Calculated properties

MnP-type NiSi in Pnma, Ga substituting for Si, under -0.5% of biaxial strain in the (001) plane, 6.25% Ga by PBEsol -> a 5.113 Å, unit-cell parameter b 3.299 Å, c-axis length 5.603 Å, average nearest-neighbor distance at the 8-coordinate dopant site 2.463 Å, ΔV/V (per-atom volumes) 0.494 %